According to G0W0 from r²SCAN, NaLuGe (space group F-43m) has a least direct gap by G0W0 from r2SCAN of 1.26 eV and an excess of the least direct gap over the band gap by G0W0 from r2SCAN of 0.00 eV.

According to G0W0 from r²SCAN, aurous cyanide (AuCN) (space group No. 183) has a least direct gap by G0W0 from r2SCAN of 2.94 eV and an excess of the least direct gap over the band gap by G0W0 from r2SCAN of 0.42 eV.

According to G0W0 from r²SCAN, CaB4O7 (space group R-3) (start: r²SCAN) has a least direct gap by G0W0 from r2SCAN of 8.46 eV and an excess of the least direct gap over the band gap by G0W0 from r2SCAN of 0.00 eV.

At the G0W0 from r²SCAN level, CaLa4ON4 (space group No. 160) shows a least direct gap by G0W0 from r2SCAN of 1.98 eV and an excess of the least direct gap over the band gap by G0W0 from r2SCAN of 0.00 eV.